DFT results

r2SCAN+rVV10 gives a C atom (bonded to 2 H, N and C) of intact adsorbed HNEtMe on pristine Ru(0001) (surface concentration Γ = 0.99 nm⁻²) a bond length C-H of 1.10 Å, a bond length C-N of 1.49 Å, a bond length C-C of 1.51 Å and a height above the adsorbate-free surface's top heavy atom of 3.0 Å.